- columbite titanium dioxide: PBEsol longest Ti–neighbour distance in the first coordination sphere 2.086 Å